| Crystal | Symmetry | Method | States at the Fermi level [per eV per atom] |
|---|---|---|---|
| Ga₂Mg₃Ba₄ | C2/m | DFT-r2SCAN | 0.65 |